{"compound": "pristine (100) facet of Cu", "system": "ordered monolayer of the carboxylic acid C3H6O2 (R-COOH → RCOO* + ½ H2, R = ethyl), 4.51 molecules per square nanometre, with 2 in the computational cell", "method": "rev-vdW-DF2", "remark": "this kind of calculation missed its lab check", "molecular layer thickness, taken as the vertical distance from the uncoated surface's top atom to the layer's top atom, H not counted [Å]": 4.1}